| Formula | Case | Functional | Remark | Result |
|---|---|---|---|---|
| α-cristobalite SiO2(101) with 4.9 single silanols per nm² | reaction O-AlMe2* + N2O → O-AlMe(OMe)* + N2 (oxidant's insertion; following O-H* + AlMe3 → O-AlMe2* + CH4; the grafted Al is bonded to one O and one OH of the surface), 1.63 nm² cell | RPBE//r2SCAN+rVV10 | not checked against measurements | activation barrier (from the adsorbed state) 1.77 eV; transition-state energy (relative to the separated reactants) 1.84 eV; reverse barrier (from the adsorbed products) 4.93 eV; overall barrier (largest rise from any state to a later one, desorption included) 1.84 eV |
| Si(001)-(2×1) with no spectator adsorbates around the reaction site | reaction SiH2* → SiH* + H* (decomposition of an adsorbed fragment; the group's H moves to a surface Si atom that is bonded to its site) bridging neighbouring atoms of two dimers in one row (Si and Si), surface cell area 2.36 nm² | HSE06-D3(BJ)//r2SCAN+rVV10 | r2SCAN+rVV10 missed its lab check on barriers; the reference surface relaxed to a lower form | activation barrier 1.14 eV; reverse barrier 0.93 eV |